Calculated properties

Gd2Ni2Al (space group Immm), (001) surface by r²SCAN → E_vac − E_F 2.32 eV
Hf2Ga(312) (space group No. 140) by r²SCAN → E_vac − E_F 4.00 eV
L12 Co3Pt(221) by r²SCAN → E_vac − E_F 4.76 eV
inverse perovskite Sc3InN(111) by r²SCAN → E_vac − E_F 4.23 eV
antiperovskite Y3TlC(110) by r²SCAN → E_vac − E_F 2.27 eV
LiAu7Al2(100) (space group No. 139) by r²SCAN → E_vac − E_F 4.53 eV
Li3RhAl4(110) (space group No. 229) by r²SCAN → E_vac − E_F 3.77 eV
MoRu2 (space group C2/m), (101) surface by r²SCAN → E_vac − E_F 4.52 eV
Y2CoRu3(0001) (space group No. 166) by r²SCAN → E_vac − E_F 2.71 eV
Au7ZnAl2(316) (space group No. 139) by r²SCAN → E_vac − E_F 4.69 eV
Sc4TiN5(110) (space group No. 139) by r²SCAN → E_vac − E_F 2.61 eV
Cr6O11(010) (space group No. 2) by r²SCAN → E_vac − E_F 5.38 eV
AuAl(110) (space group No. 62) by r²SCAN → E_vac − E_F 4.44 eV
BaPd5Si2(121) (space group No. 71) by r²SCAN → E_vac − E_F 3.80 eV
Y3AlN2(10-10) (space group No. 194) by r²SCAN → E_vac − E_F 2.63 eV
TiCoPt(151) (space group No. 63) by r²SCAN → E_vac − E_F 4.45 eV
ZrTa2B6(11-26) (space group No. 191) by r²SCAN → E_vac − E_F 4.08 eV
Sc4SiS2(130) (space group No. 36) by r²SCAN → E_vac − E_F 3.42 eV
beta-FeB (space group Pnma), (211) surface by r²SCAN → E_vac − E_F 4.80 eV; vs observed: FeB (Pnma): work function = 3.6 eV
D03 Fe3Ga(311) by GGA-PBEsol → E_vac − E_F 4.15 eV
SrAg2Ge2 (space group I4/mmm), (103) surface by r²SCAN → E_vac − E_F 3.78 eV
HfVGe(114) (space group No. 139) by GGA-PBEsol → E_vac − E_F 4.04 eV
Gd2IrHg(331) (space group No. 225) by r2SCAN+rVV10 → E_vac − E_F 3.53 eV
NdCdIn2 (space group P4/mmm), (111) surface by r²SCAN → E_vac − E_F 3.59 eV
Zr2NiAl3(01-15) (space group No. 166) by r²SCAN → E_vac − E_F 3.93 eV
PaZn3(10-10) (space group No. 194) by r²SCAN → E_vac − E_F 4.17 eV
LaSnBi (space group P4/nmm), (111) surface by r2SCAN+rVV10 → E_vac − E_F 3.85 eV
Mn3Ga4(11-3) (space group No. 12) by r²SCAN → E_vac − E_F 4.47 eV
Hf2ZrB6 (space group P6/mmm), (10-13) surface by r²SCAN → E_vac − E_F 4.19 eV
Zr3TaSi2(100) (space group No. 42) by r²SCAN → E_vac − E_F 4.30 eV
La3Pd4Zn4(121) (space group No. 71) by r²SCAN → E_vac − E_F 3.50 eV
CoRuGa(11-20) (space group No. 194) by r²SCAN → E_vac − E_F 4.66 eV